{"formula": "diamond cubic Si", "sg": "Fd-3m", "case": "hydrogen interstitial adjacent to carbon at a substitutional site, spin-polarized, total moment 0 μB at charge state +1 and 1 μB at charge state 0", "xc": "r²SCAN", "remark": "other motions may carry the capture; one charge would lose its carrier to a band; such barriers missed their lab check, and real ones can be far lower", "nonradiative electron capture barrier in the Marcus approximation, charge state +1 before capture [eV]": 1.66}